{"formula": "Hf₂ZrRhAu₂Al₃", "sg": "Amm2", "case": "substitutional tantalum on the zirconium site, 1 in every 4 substituted", "xc": "DFT-r2SCAN", "density of states within about 0.4 eV of the Fermi level [states/eV per atom]": 0.450}
{"formula": "zinc germanium arsenide", "sg": "P-4m2", "case": "substitutional bismuth on the germanium site, 1 in every 8 substituted", "xc": "DFT-PBEsol", "density of states within about 0.4 eV of the Fermi level [states/eV per atom]": 0.136}
{"formula": "Nb₂W₂S₅Se₃", "sg": "P1", "case": "substitutional bromine on the selenium site (site 1 of 3), 1 in every 6 substituted", "xc": "HISS+SOC", "density of states within about 0.4 eV of the Fermi level [states/eV per atom]": 0.251}
{"formula": "Ni4AuAl3", "sg": "P4/mmm", "case": "neutral Au vacancy, 32-atom cell", "xc": "DFT-HSE06", "remark": "doubtful: the average over energy may be far from the value at the Fermi level itself, and can even change the other way", "density of states within about 0.4 eV of the Fermi level [states/eV per atom]": 0.357}